amorphous InGaZnO4 quenched at 3 K/ps, O atom (bonded to 2 Ga and 1 Zn; 2.63 Å from the defect) at interstitial H (charge -1; as H on metal; nearest metals Zn at 1.8 Å, In at 2.0 Å, Zn at 2.1 Å, Ga at 3.1 Å and Ga at 3.4 Å)
functional: r2SCAN meta-GGA
remark: not checked against measurements; a learned potential made the glass; usually not the lowest form at this charge; includes a lasting rearrangement of the glass; without the cell's charged background, about 0.2 eV higher per unit of positive charge; with the core hole its sign may differ
initial-state contribution to the O 1s binding energy shift from the average over O atoms in the defect-free film: 0.14 eV
initial-state oxygen 1s core-electron binding energy minus that of the same atom without the defect: -0.31 eV